Computed values

We ran HISS + transition-state theory with a kT/h prefactor on a near-interface Ge dangling bond with three Ge back-bonds at GeO2/Ge(001) (1.5 Å into the Ge from interface 2, total charge +1, reaction: Ge-H + H on an anion → bare Ge + H2) (remark: one path at one site in one model; the reactants have a lower arrangement; not checked against measurements) and found that its log₁₀ of the forward reaction rate (s⁻¹) including zero-point energy at 125 °C is 2.3 and its log₁₀ of the forward reaction rate (s⁻¹) including zero-point energy at 400 °C is 6.8.
When the •Si≡O3 defect near the SiO2/Si(001) interface (3.1 Å into the amorphous SiO2 from interface 1, total charge 0, reaction: Si• + H2 → Si-H + H) is calculated with RPBE + transition-state theory with a kT/h prefactor (remark: one path at one site in one model; an end point may not be fully relaxed; the same calculation in HSE06 missed its lab check), the log₁₀ of the forward reaction rate (s⁻¹) including zero-point energy at 125 °C is 7.1 and the log₁₀ of the forward reaction rate (s⁻¹) including zero-point energy at 400 °C is 9.7.
We ran HISS + transition-state theory with a kT/h prefactor on oxygen vacancy (V_O) close to the interface between amorphous HfO2 and amorphous InGaZn4O7 (1.0 Å into the amorphous HfO2 from interface 1, total charge +2, reaction: H in the O vacancy + H on a nearby anion → the vacancy + H2) (remark: one path at one site in one model; an end point may not be fully relaxed; not checked against measurements) and found that its log₁₀ of the forward reaction rate (s⁻¹) including zero-point energy at 125 °C is 7.7 and its log₁₀ of the forward reaction rate (s⁻¹) including zero-point energy at 400 °C is 10.0.
When a near-interface As dangling-bond trap with Al, Ga and In back bonds (one of each) for Al2O3 on As-terminated In0.5Ga0.5As(001) (1.1 Å into the In0.5Ga0.5As from interface 1, the upper As-terminated (001) face of In0.5Ga0.5As against Al2O3, total charge 0, reaction: As-H → bare As + H in a nearby bond) is calculated with RPBE + transition-state theory with a kT/h prefactor (remark: one path at one site in one model; the bonds that change differ from those named; not checked against measurements), the log₁₀ of the forward reaction rate (s⁻¹) including zero-point energy at 125 °C is 0.6, the log₁₀ of the forward reaction rate (s⁻¹) including zero-point energy at 400 °C is 5.9, the log10(k_reverse [s⁻¹]) at 125 °C, incl. ZPE is 10.1 and the log10(k_reverse [s⁻¹]) at 400 °C, incl. ZPE is 11.5.